Calculated properties

Compound	Space group	Case	Theory	Remark	Calculated electronic band gap [eV]	experimental value
W3Ta	Immm	+2% biaxial strain in the (001) plane	DFT-HSE06	-	0.00	-
AuAgCl6	R-3	-1.5% biaxial strain in the (0001) plane, other dimensions held	PBEsol+D3(BJ)-ATM	-	0.19	-
VPb2Cl6	C2/m	-	DFT-HSE06	-	2.64	-
Nb4C3	C2/m	-	DFT-HSE06	-	0.00	-
Ga3In2P3Se3	Pmm2	-	DFT-HSE06	-	1.32	-
CuAl4GaO8	R3m	-	HSEsol	-	2.43	-
ZrVSi	P4/nmm	on the lattice of NbVSi	DFT-HSE06	-	0.00	-
ordered AlP0.25As0.25Sb0.5	Pmm2	-	HISS	-	1.81	-
ZnCuSr2	R3m	on the lattice of Sr2PtZn	DFT-r2SCAN	-	0.00	-
Y3In2Sc2N7	R3m	-	DFT-HSE06	-	1.91	-
Sn3Si5	R3m	at 4 GPa	MS1	-	0.60	-
ordered Cs2Sr2As0.5P0.5Bi	I4mm	-	AM05	-	0.91	-
ZrTi2S4Se2	P3m1	on the lattice of Hf2ZrS4Se2	vdW-DF-cx	-	0.18	-
NaGeO6I	P312	-3% biaxial strain in the (0001) plane	DFT-PBEsol	-	2.99	-
In3Co3Ir3Hf2Lu	Imm2	-	PBEsol+DMFT	not the ground state	0.00	-
AlN	Fm-3m	-	Hartree-Fock	-	13.96	AlN (hexagonal): band gap 6.2 eV (300 K, direct)
ordered Mg0.75Zn0.25O	C2/m	at 1.5 GPa	WC	-	3.33	-
h-MgO	-	-	DFT (LDA)	-	3.39	MgO (rock salt, Fm-3m): band gap 7.7 eV
GaSc3LaN5	R3m	-	DFT-HSE06	-	0.82	-
ordered Ge0.25Si0.75	P-4m2	+2.4% uniaxial strain along [100]	r²SCANh	-	0.90	-
ordered In0.4Al0.6As	Imm2	-	HISS	-	2.14	-
Mg2C	Fm-3m	-	evGW0@r²SCAN	-	1.49	-
Pb3Sn	R3m	-	SCAN+rVV10	-	0.00	-
LiNa2As	P63/mmc	-	HSEsol	-	1.08	-